First-principles data

rev-vdW-DF2 predicts that Rh(cyclo[CCHCHCHCH])(CH$_{2}$CHCHCH$_{2}$) on Rh(100) (remark: this method missed its lab check; an adsorbate's ring lies on the surface, and has nearly left its metal) has a formation energy (against Rh(s), CH4(g) and H2(g)) of 6.79 eV. r²SCAN gives a gallium-on-arsenic antisite (GaAs) in gallium arsenide (total spin moment of 0 μB in the 0 charge state and 1 μB in the -1 charge state) (remark: the spin is unsure; such values missed their lab check) an emission width at 0 K (electron capture at charge 0) of 0.12 eV and an emission width at 0 K (hole capture at charge -1) of 0.08 eV. ωB97M-V//r2SCAN+rVV10 gives the reaction Hf* + F* + CH3OH(g) → Hf(OCH3)* + HF(g) at a top Hf atom (originally bonded to 6 F; already out on the surface, 6.3 Å from its lattice site) on fluorinated m-HfO$_{2}$($\bar{1}$11) with 18.3 F/nm² (rebuilt surface geometry, in-plane cell area 1.31 nm²) (remark: not checked against measurements; includes a rearrangement of the surface; the surface has many rebuilt forms, and lower ones may exist; the surface is metastable, as it has a lower form) a reaction energy of the ligand's uptake of 0.05 eV. ωB97M-V//ωB97X-D3(BJ) predicts that the exchange reaction Co(CH$_{2}$CHCH$_{2}$)(CO)$_{3}$(g) + SiCl$_{4}$(g) → CoCl(CO)$_{3}$(g) + SiCl$_{3}$CH$_{2}$CHCH$_{2}$(g) (remark: not checked against measurements) has a transition-state enthalpy at 298 K (relative to the separated reactants, triplet path, step 2 of 2) of 50.4 kJ/mol. BEEF-vdW + harmonic transition-state theory on rescaled rev-vdW-DF2 geometries and vibrations predicts that subsurface O migration toward the (111) surface of Pt (least tightly bound of 2 adsorbed O per cell (4.2 per nm²), returning to its most stable surface site from its most stable site up to 2.15 Å below, with the others kept on the surface) (remark: not checked against measurements) has a log10 of the rate constant in s⁻¹ (200 °C) of 11.9, a log10 of the rate constant in s⁻¹ (300 °C) of 12.1 and a log10 of the rate constant in s⁻¹ (400 °C) of 12.2. r2SCAN with semicore states gives an O atom (bonded to 2 Ga and 2 Zn at 1.87 to 2.33 Å) in amorphous indium gallium zinc oxide with an atomic ratio of In:Ga:Zn = 1:4:1 (quenched sample no. 3, free of defects) (remark: such values missed their lab check; a learned potential made the glass) a quadrupole coupling C_Q of ¹⁷O of 4.77 MHz. BEEF-vdW on rescaled rev-vdW-DF2 geometries predicts that Ir in place of one Pd atom 4.5 Å below the Pd(111) surface (remark: the same calculation in rev-vdW-DF2 missed its lab check on pure metals) has a substitution energy (Ir taken from solid Ir, Pd returned to solid Pd) of 0.48 eV. rev-vdW-DF2 gives N$_{2}$H$_{4}$* → NH$_{2}$NH* + H* on Ru(0001) precovered with 2.9 CH$_{2}$CHCH$_{2}$/nm² (in-plane cell area 1.02 nm²) (remark: this method missed its lab check on clean surfaces' barriers; any barrier to entering the layer is left out) an energy of the transition state relative to the gas-phase reactant of -0.41 eV.